formula; space group; system; method; remark; highest zone-center phonon frequency [cm⁻¹]
TiNBr; R-3m; -1% uniaxial strain along [11-20]; optB88-vdW; without LO-TO splitting; 612
BaSr2Ga4O9; R32, no. 155; -; MACE-MPA-0+D3(BJ) (machine-learned potential); without LO-TO splitting; 698
LaCuSn; P63mc; on the lattice of LaAuSn; PET-MAD-S 1.6 (machine-learned potential); without LO-TO splitting; 136
Ca3As2P; P-62m, no. 189; uniaxially strained by -1.5% along [0001]; DFT (r2SCAN); without LO-TO splitting; 411
stannite silver zinc tin sulfide; -; under biaxial strain of +1% in the (001) plane; PET-OMAD-S (machine-learned potential); without LO-TO splitting; 323
ordered Sn0.5Ge2.5C; Cmm2, no. 35; at 6 GPa; GFN1-xTB (tight binding); "doubtful: it relaxed to a cell whose proportions differ from the given one's by over 8%; without LO-TO splitting"; 646
CaSiAs2; I-42d; -; DFT (LDA); without LO-TO splitting; 420
Pd4Ni; Immm, no. 71; lattice parameters set to Rh4Ni values; MACE-MPA-0 (machine-learned potential); without LO-TO splitting; 230
TiNi5; Cmmm; -; SOGGA; without LO-TO splitting; 289
KZnP; P63/mmc; -; DFT (PBEsol); without LO-TO splitting; 327
Cs2SnF3Br; I4mm, no. 107; -; SevenNet-0 (machine-learned potential); without LO-TO splitting; 413
ordered Sn0.25Ge0.25Si0.5O2; Cmmm, no. 65; -; DFT (r2SCAN); without LO-TO splitting; 893
zinc tantalate; C2/m, no. 12; -; DFT (r2SCAN); without LO-TO splitting; 875
TiPdCuGa; F-43m, no. 216; -; HSE12s; without LO-TO splitting; 240
Ta3P5; Cmcm; -; PET-MAD-S 1.6 (machine-learned potential); without LO-TO splitting; 446
KMgAsCl6; P312, no. 149; lattice parameters set to KMgSbCl6 values; DFT (PBEsol); without LO-TO splitting; 292